Calculated properties

With r2SCAN+rVV10, we obtain for a surface Ru atom (bonded to 6 Al and 4 Ru, and to Si of the adsorbate; level with the adsorbate-free surface's top heavy atom) beside intact adsorbed Si(OEt)4 on RuAl(110) (clean surface) (surface coverage 1.00 nm⁻²) (remark: at best metastable, as a reacted form is lower) a shortest Ru–Al bond length of 2.58 Å, a Ru-Al bond length (max) of 2.63 Å, a shortest Ru-Ru bond distance of 2.81 Å, a Ru-Ru bond length (max) of 3.10 Å and a Ru–Si(ads) bond length of 2.40 Å.